First-principles data

tetragonal ZrGaZn2 intermetallic in I4/mmm by LDA+SOC -> theoretical band gap 0.00 eV
chalcopyrite-type zinc silicon phosphide, (001) biaxial strain, ε = +0.5% by DD-RSH-CAM -> theoretical band gap 1.90 eV; vs measured: unstrained ZnSiP2 (I-42d): band gap = 2.2 eV (approximate value)